| crystal | symmetry | system | theory | remark | result |
|---|---|---|---|---|---|
| monoclinic Ba4SiCl4 | C2/m | - | r2SCAN+D3(BJ)-ATM | - | formation energy per atom -2.11 eV per atom |
| rhombohedral BaVF6(11-20) | R-3m | 3.7 Å film | r2SCAN+rVV10 | - | largest local magnetic moment (spin contribution) 0.833 μ_B |
| TiP2S6 | R3 | sheet, 1 layer | r2SCAN+D3(BJ) | - | formation energy per atom -0.70 eV per atom |
| tetragonal Mg3CdSc6Ag2 | I4mm | - | r²SCAN | - | electronic density of states near the Fermi level (within about 0.4 eV) 0.901 states/eV per atom; G_VRH 36.20 GPa; VRH-averaged elastic modulus E 91.32 GPa; mixing energy relative to Mg2Sc3Ag and Cd2Sc3Ag in the P4/mmm structure -3.047 meV per atom; Voigt-Reuss-Hill Poisson ratio ν_VRH 0.261; longitudinal wave velocity of the polycrystalline aggregate 5.126 km/s |
| hexagonal Y3NiAl3Ge2 | P-62m | - | r2SCAN+rVV10 | - | calculated band-gap energy 0.00 eV |
| cubic AgGa7 | Fm-3m | neutral interstitial hydrogen (H_i), 32-atom cell | WC | doubtful | electronic density of states near the Fermi level (within about 0.4 eV) 0.396 states/eV per atom |
| rhombohedral Hf2Zr2MoC5 | R3m | neutral hafnium antisite on the zirconium site (Hf_Zr) (site 1 of 2), 30-atom cell, from the pure elements | r2SCAN+SOC | doubtful: it includes the strain energy of another functional's geometry | E_f -0.19 eV |
| trigonal Hf3ZrS7Te | P3m1 | substitutional selenium on the sulfur site (Se_S) (site 4 of 7), 1 in 28 | HSE06+D3(BJ) | - | ΔE_sub 0.53 eV |